First-principles data

V3Mn3Si2 in Pm, #6 by PBEsol -> mean distance from the Si site to its 12 nearest neighbours 2.559 Å
Au4InSi in C2, #5 by PBEsol -> mean distance from the Si site to its 12 nearest neighbours 3.024 Å